First-principles data

DFT-PBEsol run on tetragonal TaNb₂Mn₃ [P4/mmm, No. 123] finished: V/N = 13.9 Å3/atom
PET-OMAD-S (machine-learned potential) run on monoclinic ReSnTeS₂Se [Cm, No. 8], -3% biaxial strain in the (010) plane finished: V/N = 22.5 Å3/atom
DFT-PBEsol run on tetragonal Ca₂RuZnO₆ [I4/m, No. 87] finished: V/N = 11.3 Å3/atom
PET-OMat-S (machine-learned potential) run on tetragonal Mg₄TaAg₅ [P4/mmm, No. 123] finished: V/N = 18.2 Å3/atom